Hf5N6Ta (C2/m)
functional: DFT-r2SCAN
perceptual lightness L*: 95
CIELAB red-green coordinate a*: 0.00
CIELAB yellow-blue coordinate b*: 5
CIELAB chroma C*: 5

Cl4CsNiRb (P2_1/m)
functional: r2SCAN+U+rVV10
splitting between the top valence band and the next same-spin band: 0.05 eV